DFT results

crystal & case & method & remark & C 1s binding energy (referenced to the vacuum level of the adsorbate-free surface, calibrated to one measured line) [eV] \\
\hline
bare (0001) surface of α-Al2O3 & C atom (in CH3; bonded to 3 H, and to Al of the surface) of reacted SiMe3(OH) (split into C2H7OSi (on Al and O) and CH3 (on Al)), coverage 0.73 per nm² & r²SCAN ΔSCF on r²SCAN+rVV10 geometries & its lab check passed, but had no case like this; other products may be lower & 288.14 \\
dehydrated amorphous SiO2 with strained, exposed Si sites and 1.4 free OH/nm² & C atom (bonded to 3 H and S) of intact adsorbed MeSO3H, coverage 0.69 per nm² & r²SCAN ΔSCF on r²SCAN+rVV10 geometries & its lab check passed, but had no case like this; one small patch, and a learned potential made the glass; the surface is metastable, as it has a lower form; at best metastable, as a reacted form is lower & 292.23 \\